Simulation summary

r2SCAN on HSE06 geometries predicts that the Ge_Ga-V_Ga complex in Ga1 N1 (charge 0, spin 1, about C1 symmetry, nucleus: Ga with 4 N at 1.92 to 1.97 Å, 4.76 Å from the atom with the most spin) has a ⁶⁹Ga quadrupole coupling constant of -13.5 MHz and a net unpaired spin inside the atomic Voronoi polyhedron of -0.006 electrons.